First-principles data

Task: estimate the r2SCAN result for Mg2Cr3TiS8 [R-3m].
Answer: closest Mg–S contact distance 2.42 Å, closest Cr–S contact distance 2.43 Å and closest Ti–S contact distance 2.48 Å

Q: What does HSE06 give for monoclinic Ag2PdP2O7 [C2/c]?
A: The computed energy gap is 3.14 eV.